Computed values

Task: estimate the r2SCAN+rVV10 result for C5H5N3O4 (#14).
Answer: hole mass (along b) 4.5 m_e, hole mass (at 27° from a) 9.2 m_e and hole mass (at 10° from [101]) 14 m_e

Q: What does r2SCAN+U give for paramontroseite VO2 (Pnma)?
A: The hole mass (along b) is 1.4 m_e, the hole mass (along a) is 3.1 m_e and the hole mass (along c) is 11 m_e.

Task: estimate the DFT (r2SCAN) result for Ce2S5Zr (#62).
Answer: hole mass (along b) 4.0 m_e and hole mass (along c) 12 m_e

Task: estimate the r2SCAN+rVV10 result for Ag2K2S4Zr (#21).
Answer: hole mass (along a) 0.62 m_e, hole mass (along c) 0.68 m_e and hole mass (along b) 8.9 m_e

Q: What does DFT (r2SCAN) give for KNa2NpO5 (#71)?
A: The hole mass (along b) is 2.2 m_e, the hole mass (along a) is 4.4 m_e and the hole mass (along c) is 12 m_e.

Task: estimate the r2SCAN+U result for CoGeF6 (R-3).
Answer: hole mass (in the ab plane) 28 m_e

Q: What does DFT (r2SCAN) give for F6K2LiPd (#139)?
A: The hole mass (in the ab plane) is 25 m_e and the hole mass (along c) is 28 m_e.

Q: What does r2SCAN+rVV10 give for BiInK2S4 (#10)?
A: The hole mass (at 2° from a) is 0.89 m_e, the hole mass (along b) is 1.1 m_e and the hole mass (at 2° from the normal to the ab plane) is 12 m_e.

Task: estimate the r2SCAN+U result for F6VW (#148).
Answer: hole mass (in the ab plane) 14 m_e and hole mass (along c) 9.2 m_e

Q: What does r2SCAN+U+rVV10 give for Br8K3NiRb3 (#166)?
A: The hole mass (in the ab plane) is 17 m_e and the hole mass (along c) is 35 m_e.

Q: What does DFT (r2SCAN) give for FHo3O12Se4 (#186)?
A: The hole mass (in the ab plane) is 2.1 m_e and the hole mass (along c) is 3.8 m_e.

Task: estimate the r2SCAN+rVV10 result for SeTeZn2 (#122).
Answer: hole mass (in the ab plane) 0.61 m_e and hole mass (along c) 0.56 m_e

Task: estimate the DFT (r2SCAN) result for Ba2NpRhS6 (#12).
Answer: hole mass (at 16° from [10−1]) 3.2 m_e, hole mass (along b) 3.8 m_e and hole mass (at 17° from [101]) 9.9 m_e

Q: What does r2SCAN+U+rVV10 give for MnF3·3H2O (P21/c)?
A: The hole mass (along b) is 23 m_e and the hole mass (along c) is 30 m_e.

Task: estimate the r2SCAN+rVV10 result for AsGeP (#4).
Answer: hole mass (at 5° from the normal to the ab plane) 0.28 m_e, hole mass (along b) 0.55 m_e and hole mass (at 5° from a) 0.78 m_e

Task: estimate the r2SCAN+rVV10 result for HgSe4SiTl2 (#121).
Answer: hole mass (in the ab plane) 0.53 m_e and hole mass (along c) 4.0 m_e

Q: What does r2SCAN+rVV10 give for HgGeF3 (P-1)?
A: The hole mass (at 3° from c) is 0.087 m_e, the hole mass (at 11° from b) is 1.2 m_e and the hole mass (normal to the bc plane) is 7.3 m_e.

Task: estimate the r2SCAN+rVV10 result for Cs2Ga6Ge3S14 (#164).
Answer: hole mass (in the ab plane) 1.6 m_e and hole mass (along c) 4.3 m_e

Task: estimate the r2SCAN+rVV10 result for BrI2Na3 (#139).
Answer: hole mass (in the ab plane) 1.3 m_e and hole mass (along c) 4.2 m_e

Q: What does r2SCAN+rVV10 give for Cs2S4SrZn2 (#12)?
A: The hole mass (along b) is 0.47 m_e and the hole mass (at 30° from [101]) is 12 m_e.

Task: estimate the r2SCAN+U result for O4V2Zn (#8).
Answer: hole mass (along a) 4.2 m_e and hole mass (along b) 5.9 m_e

Task: estimate the DFT (r2SCAN) result for Zn4MnSe5 (R3m).
Answer: hole mass (in the ab plane) 2.9 m_e and hole mass (along c) 11 m_e

Task: estimate the DFT (r2SCAN) result for F6InLi2Tl (#148).
Answer: hole mass (in the ab plane) 4.0 m_e and hole mass (along c) 7.0 m_e

Task: estimate the r2SCAN+U result for MnMoO8Pa2 (#119).
Answer: hole mass (in the ab plane) 1.0 m_e and hole mass (along c) 6.2 m_e